* theta-aluminum(III) oxide, Ga–N complex (Ga_Al–N_O), charge 0, spin 1/2, on the Al site with 4 O at a mean 1.77 Å and the O site with 3 Al at a mean 1.79 Å, about C1 symmetry, nucleus: Al with 3 O at 1.75 to 1.79 Å and 1 N at 1.82 Å, 1.82 Å from the atom with the most spin: r2SCAN on HSE06 geometries (remark: the isotropic part lacks core polarization) isotropic ²⁷Al hyperfine coupling a -36.2 MHz, axial ²⁷Al hyperfine coupling b (A∥ = a + 2b) -0.66 MHz
* aluminium nitride, C–Ga complex (C_N–Ga_Al), charge 0, spin 1/2, about C1 symmetry, nucleus: Al with 3 N at 1.87 to 1.92 Å and 1 C at 1.95 Å, 1.95 Å from the atom with the most spin: r2SCAN on HSE06 geometries (remark: the isotropic part lacks core polarization) isotropic ²⁷Al hyperfine coupling a -4.24 MHz, axial ²⁷Al hyperfine coupling b (A∥ = a + 2b) 6.54 MHz